Computed values

1. NiGa₂ (Fm3̄m, no. 225), (111) facet, spin-restricted: GGA-PBEsol surface energy 1.3 J/m²
2. scandium sesquitelluride (C2/m, no. 12): optB86b-vdW magnetic moment 0.0 μB per atom